The (10-10) surface of V2WC3 [P63/mmc] was studied in r²SCAN, where its workfunction equals 4.59 eV.
RhNaS2 [R-3m] was studied in DD-r2SCANH with spin-orbit coupling, where its computed band-gap energy equals 1.93 eV.
Within G0W0 with spin-orbit coupling, Al(SeO4)F [C2/c] is found to have a computed band-gap energy of 7.71 eV.
Be2GeSe4 [I-4] was studied in r2SCAN+rVV10, where its magnetic moment equals 0.00 μ_B/atom.